Computed values

Formula  Case  Functional  Remark  Gibbs free energy of the product complex relative to the separated reactants at 25 °C [kJ mol⁻¹]
silicon nitride wet-etch step in which water, aided by NH3, cleaves the Si-N bond of the model cluster Si(OH)3-NHSi(OH)3 in aqueous solution  3 added explicit waters, c(etchant) = 1 mol/L, along the associative path  r2SCAN-D4/SMD//B3LYP-D4  this method missed its lab check  -34.6
splitting of the Si–N linkage of Si(NHSiH3)(NH2)2-NH2 (a molecular model of silicon nitride) by a pair of HF molecules in aqueous media  3 additional explicit water molecules, 1 M preassociated etchant, associative pathway  r2SCAN-D4/SMD//B3LYP-D4  this method missed its lab check  -136.1
Si–O bond cleavage in Si(OH)2F-OSi(OH)3 (a cluster model of SiO2) by H3PO4 together with H3O⁺ in aqueous solution  3 additional explicit water molecules, 1 M preassociated etchant, associative pathway  r2SCAN-D4/SMD//B3LYP-D4  this method missed its lab check  30.4
the aqueous cleavage of the Sn-O bond of Sn(OH)3-OSi(OH)3 (a cluster model of a silicate of Sn) by acid hydrolysis with H3O⁺  3 further explicit waters, etchant at 1 mol/L, hydrolysis  ωB97M-V/C-PCM//B3LYP-D4  this method missed its lab check; includes the metal's uptake of water; the metal may hold too few waters; forms with a further bridge, which can be much lower, were left out  -25.4
the aqueous cleavage of the Si-O bond of SiF-O at a corner of the prism Si6O9, on the edge between its two triangles, whose other corners bear H (a cluster model of SiO2) by F⁻  3 further explicit waters, etchant at 1 mol/L, associative path  r2SCAN-D4/SMD//B3LYP-D4  this method missed its lab check  -11.8
Ge-O bond breaking by H2O2(aq), without O-O scission, in GeO2 modeled as a Ge(OGeH3)(OH)2-OGeH3 cluster  3 added explicit waters, c(etchant) = 1 mol/L, along the associative path  PBE0-D3(BJ)/SMD//B3LYP-D4  this method missed its lab check  28.9
the aqueous oxidation of the Si-Ge bond of Si(OH)3-GeH3 (a cluster model of SiGe) by H2O2 with F⁻  3 further explicit waters, etchant at 1 mol/L, its parts already together, multistep oxidation  ωB97M-V/SMD//B3LYP-D4  this method missed its lab check  -475.2
Si–Si bond rupture in aqueous medium with OH⁻ as the etching species (silicon represented by the cluster SiF3–SiH2OH)  3 added explicit waters, c(etchant) = 1 mol/L, along the associative path  r2SCAN-D4/SMD//B3LYP-D4  this method missed its lab check  -192.9
the aqueous cleavage of the Si-O bond of Si(OH)2-O in the ring Si(OH)2O(Si(OH)2O)3 (a cluster model of SiO2) by water (helped by H3PO4)  3 further explicit waters, etchant at 1 mol/L, associative path  LC-ωPBE-D3(BJ)/SMD//B3LYP-D4  this method missed its lab check  13.7
the aqueous cleavage of the Si-N bond of Si(CH3)2(NH2)-NHSiH3 (a cluster model of SiCN) by H2PO4⁻  3 further explicit waters, etchant at 1 mol/L, associative path  LC-ωPBE-D3(BJ)/SMD//B3LYP-D4  this method missed its lab check  -20.0
aqueous-phase scission of the hafnium–oxygen bond in Hf(OH)3-OHf(OH)3 (a molecular model for HfO2) by the HF2⁻ ion  with 4 extra explicit water molecules and 1 M etchant, route where the new group first attaches to the metal  r2SCAN-D4/SMD//B3LYP-D4  this method missed its lab check; includes the metal's uptake of water; the metal may hold too few waters; forms with a further bridge, which can be much lower, were left out  -163.5
aqueous oxidation of the Si-As bond of SiH2(OH)-AsH2 (a cluster model of arsenic-doped silicon) by H2O2 with F⁻  nonconcerted oxidation, 3 additional explicit H₂O, 1 M preformed etchant complex  PBE0-D3(BJ)/SMD//B3LYP-D4  this method missed its lab check  -356.9
aqueous-phase scission of the gallium–oxygen bond in GaCl2(H2O)-OGa(OH)2(H2O) (a molecular model for Ga2O3) by the HF2⁻ ion  with 3 extra explicit water molecules and 1 M etchant, route where the new group first attaches to the metal  PBE0-D3(BJ)/SMD//B3LYP-D4  this method missed its lab check; includes the metal's uptake of water; the metal may hold too few waters; forms with a further bridge, which can be much lower, were left out  -17.5
Ge–Si bond oxidation in GeH(OH)2-SiH3 (SiGe cluster model) by aqueous H2SO5  nonconcerted oxidation, 3 additional explicit H₂O, 1 M preformed etchant complex  LC-ωPBE-D3(BJ)/SMD//B3LYP-D4  this method missed its lab check  -453.9
aqueous-phase scission of the scandium–nitrogen bond in Sc(OH)2(H2O)-NHSc(OH)2(H2O) (a molecular model for ScN) by the HF2⁻ ion  with 3 extra explicit water molecules and 1 M etchant, route where the new group first attaches to the metal  LC-ωPBE-D3(BJ)/SMD//B3LYP-D4  this method missed its lab check; includes the metal's uptake of water; the metal may hold too few waters; forms with a further bridge, which can be much lower, were left out  -188.7
aqueous cleavage of the Si-Sb bond of SiH2(OH)-SbH2 (a cluster model of antimony-doped silicon) by water (helped by NH3)  3 added explicit waters, c(etchant) = 1 mol/L, along the associative path  LC-ωPBE-D3(BJ)/SMD//B3LYP-D4  this method missed its lab check  -43.6